r2SCAN run on Ru4Ni3 (space group C2/m), (001) surface, 15.2 Å film finished: E_surf = 2.76 J/m2
HSE12s run on Ta4AuC3 (space group P63/mmc, No. 194), In dopant on an Au site, 25% In-doped finished: density of states within about 0.4 eV of the Fermi energy = 0.307 states/eV per atom